DFT results

Rb<sub>2</sub>Au<sub>6</sub>SnSi (space group No. 160) | PET-OMat-S (machine-learned potential) | ΔE<sub>f</sub>: -0.28 eV per atom
Cd<sub>2</sub>HgSe<sub>3</sub> (space group No. 139) | r²SCAN | ΔE<sub>f</sub>: -0.46 eV per atom